Computed values

According to r²SCAN, monoclinic Cu3Ag2Ga8 intermetallic in P2/m has a Cu 3d PDOS at E_F (states/eV/Cu atom) of 0.10, an Ag 4d PDOS at E_F (states/eV/Ag atom) of 0.072, a Ga 4s PDOS at E_F (states/eV/Ga atom) of 0.091 and a Ga 4p PDOS at E_F (states/eV/Ga atom) of 0.30.
According to r2SCAN+U, cubic sodium actinium cobalt oxide (NaAc4Co3O12) in Im-3 has a Co 3d PDOS at E_F (states/eV/Co atom) of 0.21, an Ac 6d PDOS at E_F (states/eV/Ac atom) of 0.003, an Ac 5f PDOS at E_F (states/eV/Ac atom) of 0.005 and an O 2p PDOS at E_F (states/eV/O atom) of 0.084.
At the r²SCAN level, Lu6Mn23 in Fm-3m shows a Lu 5d PDOS at E_F (states/eV/Lu atom) of 0.54, a Lu 4f PDOS at E_F (states/eV/Lu atom) of 0.001 and a Mn 3d PDOS at E_F (states/eV/Mn atom) of 0.31.
According to r²SCAN, Cr2Pd6Pt in Fmmm has a Cr 3d PDOS at E_F (states/eV/Cr atom) of 1.39, a Pd 4d PDOS at E_F (states/eV/Pd atom) of 0.82 and a Pt 5d PDOS at E_F (states/eV/Pt atom) of 0.97.
According to r²SCAN, tetragonal strontium palladium bismuth antimonide (Sr2Pd4BiSb3) in P-4m2 has a Sr 4d PDOS at E_F (states/eV/Sr atom) of 0.32, a Pd 4d PDOS at E_F (states/eV/Pd atom) of 0.26, a Bi 6s PDOS at E_F (states/eV/Bi atom) of 0.026, a Bi 6p PDOS at E_F (states/eV/Bi atom) of 0.39, a Sb 5s PDOS at E_F (states/eV/Sb atom) of 0.047 and a Sb 5p PDOS at E_F (states/eV/Sb atom) of 0.46.
At the r²SCAN level, orthorhombic SrMgCuZn2 intermetallic in Imm2 shows a Sr 4d PDOS at E_F (states/eV/Sr atom) of 0.98, a Cu 3d PDOS at E_F (states/eV/Cu atom) of 0.073 and a Zn 3d PDOS at E_F (states/eV/Zn atom) of 0.006.
At the r²SCAN level, rhombohedral Sr2CaGa2 intermetallic in R-3m shows a Sr 4d PDOS at E_F (states/eV/Sr atom) of 0.55, a Ca 3d PDOS at E_F (states/eV/Ca atom) of 0.28, a Ga 4s PDOS at E_F (states/eV/Ga atom) of 0.014 and a Ga 4p PDOS at E_F (states/eV/Ga atom) of 0.45.
According to r²SCAN, La4Mg3Fe2 in P2/m has a La 5d PDOS at E_F (states/eV/La atom) of 1.04, a La 4f PDOS at E_F (states/eV/La atom) of 0.11 and a Fe 3d PDOS at E_F (states/eV/Fe atom) of 0.47.
At the r²SCAN level, orthorhombic LaAgAu2 intermetallic in Pmmn shows a La 5d PDOS at E_F (states/eV/La atom) of 0.84, a La 4f PDOS at E_F (states/eV/La atom) of 0.091, an Ag 4d PDOS at E_F (states/eV/Ag atom) of 0.031 and an Au 5d PDOS at E_F (states/eV/Au atom) of 0.048.
According to r²SCAN, monoclinic Y3IrCu3 intermetallic in C2/m has an Y 4d PDOS at E_F (states/eV/Y atom) of 0.78, an Ir 5d PDOS at E_F (states/eV/Ir atom) of 0.38 and a Cu 3d PDOS at E_F (states/eV/Cu atom) of 0.085.
According to r²SCAN, tetragonal Ni3Al2 intermetallic in P4/mmm has a Ni 3d PDOS at E_F (states/eV/Ni atom) of 0.66 and an Al 3p PDOS at E_F (states/eV/Al atom) of 0.23.
At the r²SCAN level, tetragonal ScTiGa6 intermetallic in P4/mmm shows a Sc 3d PDOS at E_F (states/eV/Sc atom) of 0.38, a Ti 3d PDOS at E_F (states/eV/Ti atom) of 0.57, a Ga 4s PDOS at E_F (states/eV/Ga atom) of 0.098 and a Ga 4p PDOS at E_F (states/eV/Ga atom) of 0.15.